Calculated properties

Crystal, Theory, Remark, Nearest-neighbor Se distance at the saddle point of the minimum-barrier hop [Å], "Saddle-point height over the outermost atom of the clean surface, lowest-energy hopping path [Å]", q_Bader at the saddle point of the easiest hop [e], "Absolute value of the Hirshfeld-projected spin moment on the adatom, easiest-hop TS [Bohr magnetons]"
single Si adatom on a MoSe₂ monolayer, r2SCAN+rVV10, functionals disagree on its spin, 2.48, 1.92, 0.51, 0.85